Calculated properties

1. Be3Se4Zn (space group P-43m): PET-OMAD-S (machine-learned potential) mixing energy relative to ZnSe and BeSe in the F-43m structure 20.75 meV per atom
2. CHf3N2Ti6 (space group C2/m): AM05 E_form -0.95 eV per atom
3. CdGaInO6Si (space group R3): optB88-vdW volume 11.2 Å³/atom
4. S4Se2V2Zr (space group P-3m1), -2.25% biaxial strain in the (0001) plane: LDA average DOS within approximately ±0.2 eV of the Fermi level 0.630 states/eV per atom, spin polarization near E_F 1.18 %, maximum spin magnetic moment on a single atom 0.216 μ_B
5. BiH4MoSr4 (space group Cmmm): r2SCAN average DOS within approximately ±0.4 eV of the Fermi level 0.173 states/eV per atom, spin polarization near E_F 35.93 %, frequency of the highest optical mode at Γ in the computed cell 1007 cm^-1
6. Fe2Pd2Sc3Zr (space group I4mm): PBEsol+DMFT calculated band gap E_g 0.00 eV
7. AgTeTl (space group Pnma): HSE06 calculated band gap E_g 1.12 eV
8. NaZnSH (space group R-3m): PBEsol volume 16.3 Å³/atom
9. Sn3Si2Ge (space group Imm2): PBE0-1/3 volume 27.1 Å³/atom
10. Cu2S3SiTeZn (space group Cm): HSE06 electron effective mass m* 0.23 m_e
11. MoNbO8V (space group Cm): LDA hole effective mass m_h* harmonically averaged over directions 2.191 m_e
12. ordered In0.25Al0.75P0.75Sb0.25 (space group Amm2), on the lattice of GaAl3P3Sb: HSE06 calculated lowest direct bandgap 0.628 eV
13. As4BGa2In (space group R3m): r2SCAN average DOS within approximately ±0.2 eV of the Fermi level 0.030 states/eV per atom
14. CuSe4W (space group P2/c): mTASK average DOS within approximately ±0.4 eV of the Fermi level 0.509 states/eV per atom
15. CdNi5 (space group P4/mmm): r2SCAN calculated density 9.415 g/cm^3, mean NN distance 2.464 Å, lattice constant a 2.628 Å, c-axis length 10.37 Å, ⟨d⟩ from the Ni site to its 12 NNs 2.543 Å
16. In2ZrF6 (space group C2/m): r2SCAN hole effective mass m_h* harmonically averaged over directions 0.951 m_e
17. SrLaAg2Ga2 (space group P-3m1): SevenNet-l3i5 (machine-learned potential) bulk modulus B 44 GPa
18. Ag2SnGeBr6 (space group R3), -1.5% uniaxial strain along [0001]: PBEsol E_strain 0.274 meV per atom, uniaxial stress σ (positive in tension) -0.203 GPa
19. BaAg2Zn (space group R-3m): N12 E_form -0.11 eV per atom
20. NbVMn2 (space group Cmmm): PBEsol+DMFT highest long-lived on-site d-electron moment in the paramagnetic (PM) phase 0.137 μ_B, max. instantaneous d moment 1.869 μ_B, mass enhancement m*/m 1.260
21. BiInS2 (space group C2/m): SevenNet-l3i5 (machine-learned potential) bulk modulus B 50 GPa
22. ordered Sc0.4Ga0.2Al0.4N (space group I-4m2): revTPSS hole effective mass m_h* harmonically averaged over directions 1.285 m_e
23. FePb3SeTe3 (space group R3m): r2SCAN+rVV10 (remark: not the ground state) maximum spin magnetic moment on a single atom 3.496 μ_B
24. TeTi2 (space group P63/mmc): r2SCAN lowest optical phonon frequency at Γ (imaginary shown as negative) 75.61 cm^-1